DFT results

La6RuRhIn2 (R-3) | DFT (r2SCAN) | elastic constant C15: -0.4 GPa
Sc6PS2 (C2/m) | DFT (r2SCAN) | electric field gradient Vzz at P: 0.69 ×10²¹ V/m² | EFG asymmetry (P): 0.97 | electric field gradient Vzz at S: 0.97 ×10²¹ V/m² | EFG asymmetry (S): 0.68 | S NQCC (absolute value): 1.62 MHz | highest S NQR frequency: 0.872 MHz